First-principles data

According to rev-vdW-DF2, Ta(NH)F2* → TaF2* + NH* on the N-terminated ε-TaN(10-11) surface (remark: the saddle has no imaginary mode on a rigid slab) has a breaking Ta-N bond distance at the TS of 3.10 Å, a net Bader charge of the adsorbate at the transition state of -0.61 e and a ZPE difference between transition state and initial state of -0.01 eV.